Computed values

crystal  case  method  remark  ΔE_TS vs. DB⁰ + H₂(g) [eV]
near-interface N dangling bond back-bonded to three Ga for Si₃N₄ on polar GaN faces  1.0 Å into the GaN from interface 2, the N face, (000-1), of GaN against Si3N4, total charge 0, reaction: among the atoms of N• + H2, a step that breaks N-Si and forms N-H and Si-N  DFT-r2SCAN  one path at one site in one model; a more direct path may be much lower; not checked against measurements  0.74